According to HSE06 on r²SCAN+rVV10 geometries, Zr-doped Pca21 HfO₂, 50% of cation sites, with (010)-layered dopants occupying adjacent cation planes in sequence (relaxed lattice, Hf₁₆Zr₁₆O₆₄ simulation cell) has a calculated E_gap (counting any defect levels) of 5.80 eV.